BaPd2Al5 (space group Immm, No. 71), neutral vacant Ba site, 32-atom supercell, elemental reference states by r²SCAN+SOC (remark: doubtful: it includes the strain energy of another functional's geometry) → defect formation energy 3.69 eV
In8Se7S (space group P3m1, No. 156), neutral S-on-Se antisite defect (site 7 of 7), 48-atom supercell, elemental reference states by PET-OMat-S+D3(BJ) (machine-learned potential) → defect formation energy -0.21 eV
BeSe (space group P4/nmm), neutral Be vacancy, 64-atom cell, Se-rich by r²SCAN+D3(BJ) → defect formation energy 1.76 eV
CsRb3Cd2Sn2 (space group Pm), neutral Cs-on-Rb antisite (site 1 of 3), 32-atom cell, from the pure elements by r²SCAN → defect formation energy -0.01 eV
CsLiTlBi (space group R3m, No. 160), neutral vacant Tl site, 32-atom supercell, elemental reference states by PBEsol → defect formation energy 0.73 eV
PtPd6Cu (space group Fm-3m, No. 225), neutral vacant Pd site, 32-atom supercell, elemental reference states by r²SCAN (remark: doubtful) → defect formation energy 1.18 eV
Zr3GaO (space group Cmcm), neutral Zr vacancy (14-fold site), 30-atom cell, from the pure elements by r²SCAN → defect formation energy 2.50 eV
TiMo5Ir2 (space group P-4m2), neutral Ir vacancy, 32-atom cell, from the pure elements by r²SCAN → defect formation energy 4.06 eV
K2NaInP2 (space group C2/c, No. 15), neutral vacant K site, 24-atom supercell, elemental reference states by PBEsol → defect formation energy 1.85 eV
MgTi4O8 (space group I-4m2, No. 119), neutral interstitial Ti, 26-atom supercell, elemental reference states by r²SCAN → defect formation energy -0.97 eV
MgV2Cl6 (space group C2/m), neutral V vacancy, 27-atom cell, from the pure elements by MS1 (remark: not the ground state; doubtful: it includes the strain energy of another functional's geometry) → defect formation energy 2.16 eV
Ba2Pt4Ga3Sb (space group C222, No. 21), neutral Sb-on-Pt antisite defect (site 1 of 3), 30-atom supercell, elemental reference states by AM05 (remark: doubtful: it includes the strain energy of another functional's geometry) → defect formation energy 0.53 eV